Computed values

Q: What does DFT-HSE06 give for tetragonal MnAgZnIn (space group P4mm)?
A: The theoretical band gap is 0.00 eV.

Task: estimate the DFT-r2SCAN result for trigonal Ba3Al3Ge2SbO14 (space group P321) (lattice fixed to that of Ba3Ga3Ge2SbO14).
Answer: theoretical smallest direct gap 4.248 eV

Q: What does Hartree-Fock give for tetragonal Cd2SePo (space group I-42d)?
A: The theoretical band gap is 5.99 eV.

Task: estimate the DFT-r2SCAN result for rhombohedral Ga2Al3P3As2 (space group R3m) (+0.5% (0001) biaxial strain) (remark: without LO-TO splitting).
Answer: highest zone-center phonon 453 cm⁻¹

Q: What does MS1 give for tetragonal Hg2Cd2Se3Te (space group P-4m2)?
A: The formation energy is -0.41 eV per atom.

Task: estimate the rVV10 result for monoclinic Hf2GeS4Se2 (space group Cm).
Answer: volume 23.9 Å³ per atom

Q: What does DFT (LDA) give for L12 ZrRh3 (remark: without LO-TO splitting)?
A: The highest zone-center phonon is 223 cm⁻¹.

Q: What does PET-OMat-S (machine-learned potential) give for tetragonal TaPt2Ag (space group I4/mmm)?
A: The bulk modulus is 216 GPa.

Q: What does DFT-r2SCAN give for cubic MgHg3S4 (space group P-43m)?
A: The lowest optical phonon at the zone centre (negative if imaginary) is 19.52 cm⁻¹.

Q: What does DFT-r2SCAN give for monoclinic PdTe2Se3 (space group Pm)?
A: The volume is 25.6 Å³ per atom.

Q: What does DFT-PBEsol give for Sn3Pb6Si (space group R3m)?
A: The volume is 37.0 Å³ per atom.

Task: estimate the PET-OMat-S (machine-learned potential) result for tetragonal TiGe (space group P4/mmm).
Answer: volume 15.9 Å³ per atom

Task: estimate the PBEsol+DMFT result for tetragonal ZrCrGe (space group I4/mmm).
Answer: largest lasting moment of a d shell in the paramagnet 0.717 μB, largest instantaneous moment of a d shell 2.122 μB and mass enhancement of the quasiparticles 1.561

Task: estimate the DFT (LDA) result for hexagonal Sc2SeS (space group P6_3/mmc).
Answer: volume 17.9 Å³ per atom

Task: estimate the OFR2 result for tetragonal NbSiP (space group P4/nmm) (+4.5% shear deformation between [001] and [110]).
Answer: theoretical band gap 0.00 eV

Task: estimate the DFT-HSE06 result for orthorhombic TiTa2Si6 (space group C222) (remark: doubtful: it includes the strain energy of another functional's geometry).
Answer: formation energy -0.57 eV per atom

Task: estimate the PET-OMat-S (machine-learned potential) result for rhombohedral Sc2TeSe (space group R-3m) (remark: without LO-TO splitting).
Answer: highest zone-center phonon 238 cm⁻¹

Q: What does DFT-r2SCAN give for TiS2 (space group Pbca)?
A: The lowest optical phonon at the zone centre (negative if imaginary) is 81.41 cm⁻¹.

Q: What does DFT-r2SCAN give for hexagonal Sc3Al4Ge2 (space group P-62m)?
A: The formation energy is -0.58 eV per atom.

Q: What does DFT-PBEsol give for monoclinic ScAgSe2 (space group P2/m)?
A: The lowest optical phonon at the zone centre (negative if imaginary) is 32.74 cm⁻¹.

Task: estimate the DFT-HSE06 result for Li2YO6I (space group R-3) (at 4 GPa).
Answer: theoretical band gap 5.02 eV

Q: What does GW (G₀W₀@HSE06) give for orthorhombic RbSc2Cl7 (space group Cmmm) (+3% (001) biaxial strain)?
A: The theoretical smallest direct gap is 5.502 eV.

Task: estimate the DFT-HSE06 result for In2BNP2 (space group Cm) (-1.5% uniaxial strain along [001]).
Answer: volume 16.9 Å³ per atom

Task: estimate the DFT-PBEsol result for KLi2As (space group Pmmn).
Answer: formation energy -0.59 eV per atom

Q: What does PET-OMAD-S (machine-learned potential) give for ScZr2Si (space group I-4m2) (remark: without LO-TO splitting)?
A: The highest zone-center phonon is 262 cm⁻¹.

Task: estimate the DSH result for tetragonal Bi3S3O2 (space group I4/mmm).
Answer: theoretical band gap 0.80 eV

Task: estimate the WC result for LaNiCuSi (space group P63mc) (on the lattice of SrNiCuSi).
Answer: density of states within about 0.2 eV of the Fermi level 0.717 states/eV per atom

Task: estimate the SG4 result for TiZr5C3 (space group R3).
Answer: theoretical band gap 0.00 eV

Q: What does r2SCAN+D3(BJ) give for trigonal Ba3Mg2Cu2P4 (space group P-3m1) (lattice fixed to that of Ba3Mg2Cu2As4)?
A: The theoretical smallest direct gap is 1.038 eV.

Task: estimate the DFT-PBEsol result for orthorhombic InGa2Al3P6 (space group Pmm2).
Answer: formation energy -0.45 eV per atom

Q: What does DFT-PBEsol give for Ga3GeSe2 (space group Immm)?
A: The volume is 19.5 Å³ per atom.

Q: What does PET-MAD-S 1.6 (machine-learned potential) give for trigonal Pb2SnSSe2 (space group P-3m1)?
A: The shear modulus (Hill average) is 24.94 GPa, the Young's modulus (Hill average) is 64.34 GPa, the elastic constant C11 is 83.10 GPa, the elastic constant C12 is 29.07 GPa, the elastic constant C13 is 41.11 GPa and the elastic constant C33 is 70.32 GPa.